{"compound": "amorphous In-Ga-Zn oxide (In:Ga:Zn = 1:4:1)", "system": "Ga atom (bonded to 5 O; 2.60 Å from the defect) at interstitial H (charge +1; as a hydroxyl; nearest metals Ga at 2.4 Å, Ga at 2.5 Å, Ga at 2.6 Å, Ga at 2.6 Å and In at 2.7 Å)", "method": "r2SCAN", "remark": "not checked against measurements; a learned potential made the glass; without the cell's charged background, about 0.2 eV higher per unit of positive charge; with the core hole its sign may differ", "initial-state Ga 1s binding-energy shift (relative to its element's mean in the defect-free film) [eV]": 0.46, "initial-state Ga 1s binding-energy shift (relative to the same atom without the defect) [eV]": 0.29}
{"compound": "wurtzite ZnO", "space_group": "P63mc", "system": "Al on Zn's site, charge +1, no free-carrier scattering, 1e20 defects/cm³, averaged over directions", "method": "HSE06 (partly with r2SCAN force constants) + T-matrix and Boltzmann transport", "remark": "the same calculation in r2SCAN missed its lab check on dopants that give free carriers; the defect's scattering is probably a little low", "lattice thermal conductivity at 300 K (free paths limited by boundaries to 20 nm) [W/(m K)]": 9.80, "lattice thermal conductivity at 300 K (free paths limited by boundaries to 100 nm) [W/(m K)]": 19.0, "lattice thermal conductivity at 300 K (free paths limited by boundaries to 1000 nm) [W/(m K)]": 32.6}
{"compound": "adsorbed CH3CH(C)NCHCNCCH on Ni(111)", "method": "RPBE//rev-vdW-DF2", "remark": "the same calculation in rev-vdW-DF2 missed its lab check", "formation energy (against CH4(g), NH3(g) and H2(g)) [eV]": 12.55}
{"compound": "gas-phase ligand exchange Ru(EtCp)(dmpd) + AlH3 → RuH(dmpd) + AlH2(EtCp)", "system": "dmpd: 2,4-dimethylpentadienyl", "method": "transition-state theory with Eckart tunneling on r2SCAN-D4//ωB97X-D3(BJ)", "remark": "not checked against measurements; in ωB97M-V at 300 °C it's limited by the products' separation, so only an upper bound; one step's saddle wasn't found in DFT", "log10 of the rate constant in cm³ molecule⁻¹ s⁻¹ (100 °C, high-pressure limit)": -34.3, "log10 of the rate constant in cm³ molecule⁻¹ s⁻¹ (200 °C, high-pressure limit)": -28.3, "log10 of the rate constant in cm³ molecule⁻¹ s⁻¹ (300 °C, high-pressure limit)": -24.4, "log10 of the rate constant in cm³ molecule⁻¹ s⁻¹ (400 °C, high-pressure limit)": -21.7}